amorphous TiO$_2$ surface bearing 4.1 OH groups per nm², reaction O-[C4H12NSi]* + MoO2Cl2 → O-MoOCl2(O[C4H12NSi])* at a full inhibitor layer of bis(dimethylamino)dimethylsilane (bound by SiMe2(NMe2)2 + H* → SiC4H12N* + C2H7N; 2.0 per nm²), 1.46 nm² supercell, gas pressure 10 Pa by transition-state theory on HSE06-D3(BJ)//r2SCAN+rVV10 (remark: not checked against measurements; one patch of a glass that a learned potential made; with estimated vibrations) => base-10 logarithm of the unimolecular rate constant from the adsorbed state in s⁻¹ at 400 °C 4.3
missing O atom with S added, near the boundary of amorphous Al$_2$O$_3$ on amorphous InGaZnO$_4$, d$_{int}$ = 2.4 Å (in a-InGaZnO$_4$, from interface #1) by DFT-HSE06 (remark: one site in one model; this method missed its lab check) => isotropic HFCC (33S) of the atom with the largest spin population, charge state +1 54.0 MHz
pair of neutral He and In atoms in vacuum, b = 0 trajectory on the lowest electronic state found, as a function of relative translational energy by scalar-relativistic ωB97M-V (remark: not checked against measurements) => internuclear separation at closest approach for E = 1000 eV 0.2809 angstrom, internuclear separation at closest approach for E = 3000 eV 0.1587 angstrom
clean (0001) surface of ruthenium, I atom (bonded to 3 Ru of the surface) of reacted HI (split into I (on Ru) and H (on Ru)), θ = 0.99 nm⁻² by RPBE ΔSCF on r2SCAN+rVV10 geometries (remark: its lab check passed, but had no case like this; other products may be lower) => I 3d5/2 BE (vs. E$_F$, one-point calibration to experiment) 619.99 eV